{"formula": "MgHf2C", "sg": "P6_3/mmc", "xc": "PET-MAD-S 1.6 (machine-learned potential)", "remark": "without LO-TO splitting", "top zone-centre optical mode [cm^-1]": 573}
{"formula": "NaAsS2", "sg": "R-3m", "xc": "DFT (PBEsol)", "remark": "without LO-TO splitting", "top zone-centre optical mode [cm^-1]": 289}